With HSE, we obtain for a V(O) center in tetragonal As2O5 (site 8b at 0.16 0.26 0.77) (remark: further charges may be stable) a transition level ε(0/+2) measured from the VBM of 2.00 eV and a transition level ε(0/+2) measured down from the CBM of 1.68 eV.
With DD-RSH-CAM, we obtain for a H(i) center in MgCd7Te8 (F-43m) a transition level ε(-1/+1) measured from the VBM of 1.37 eV and a transition level ε(-1/+1) measured down from the CBM of 0.82 eV.
With r2SCAN+rVV10 with HSE06 band edges, we obtain for a N(S) center in Zn4(P2S6)3 (C2/m) (site 4i at 0.4 0 0.12) a transition level ε(-1/+1) measured from the VBM of 0.87 eV and a transition level ε(-1/+1) measured down from the CBM of 1.89 eV.
With r2SCAN with HSE06 band edges, we obtain for a Zn(Ba) center in BaZn2O3 (Immm) (remark: further charges may be stable) a transition level ε(-2/0) measured from the VBM of 2.76 eV and a transition level ε(-2/0) measured down from the CBM of 0.39 eV.
Calculations on a Cl(O) center in V2O5 (Pnma) (site 4c at 0.29 0.25 0.88) with r2SCAN+rVV10 with HSE06 band edges yield a transition level ε(0/+1) measured from the VBM of 2.65 eV and a transition level ε(0/+1) measured down from the CBM of 0.91 eV.
Calculations on a N(O) center in SrMgP3O2N5 (P21/c) (site 4e at 0.21 0.09 0.13) with HSE yield a transition level ε(-1/0) measured from the VBM of 0.99 eV and a transition level ε(-1/0) measured down from the CBM of 4.63 eV.
With HSE, we obtain for a Si(i) center in γ-Ca2SiO4 (remark: further charges may be stable) a transition level ε(+2/+4) measured from the VBM of 2.94 eV, a transition level ε(+2/+4) measured down from the CBM of 3.00 eV, a transition level ε(+1/+2) measured from the VBM of 3.55 eV, a transition level ε(+1/+2) measured down from the CBM of 2.40 eV, a transition level ε(0/+1) measured from the VBM of 4.76 eV and a transition level ε(0/+1) measured down from the CBM of 1.19 eV.
With HSE, we obtain for O on C's site next to O on C's site in C (Fd-3m) a transition level ε(+1/+2) measured from the VBM of 1.57 eV, a transition level ε(+1/+2) measured down from the CBM of 3.73 eV, a transition level ε(0/+1) measured from the VBM of 2.16 eV, a transition level ε(0/+1) measured down from the CBM of 3.15 eV, a transition level ε(-1/0) measured from the VBM of 4.17 eV and a transition level ε(-1/0) measured down from the CBM of 1.13 eV.
Calculations on a N(S) center in Y4N2S3 (Pnnm) (site 2a at 0 0 0) with HSE yield a transition level ε(+2/+3) measured from the VBM of 0.23 eV, a transition level ε(+2/+3) measured down from the CBM of 1.89 eV, a transition level ε(+1/+2) measured from the VBM of 0.89 eV, a transition level ε(+1/+2) measured down from the CBM of 1.24 eV, a transition level ε(-1/+1) measured from the VBM of 1.02 eV and a transition level ε(-1/+1) measured down from the CBM of 1.11 eV.
With DD-RSH-CAM, we obtain for a Nb(W) center in Y6WO12 (R-3) a transition level ε(-1/+1) measured from the VBM of 1.68 eV and a transition level ε(-1/+1) measured down from the CBM of 4.11 eV.
Calculations on a V(O) center in α-NbO2 (site 16f at 0.12 0.01 0.26) with r2SCAN with HSE06 band edges (remark: further charges may be stable; The perfect crystal gains by a distortion that a defect or a carrier set off in another calculation, so it is probably unstable at 0 K, and these numbers are for the undistorted form) yield a transition level ε(+1/+2) measured from the VBM of 0.50 eV, a transition level ε(+1/+2) measured down from the CBM of 1.00 eV, a transition level ε(0/+1) measured from the VBM of 0.87 eV and a transition level ε(0/+1) measured down from the CBM of 0.63 eV.
With r2SCAN with HSE06 band edges, we obtain for Ni on Cu's site in CuNiSbS3 (P212121) a transition level ε(0/+1) measured from the VBM of 0.71 eV, a transition level ε(0/+1) measured down from the CBM of 0.71 eV, a transition level ε(-1/0) measured from the VBM of 1.08 eV and a transition level ε(-1/0) measured down from the CBM of 0.34 eV.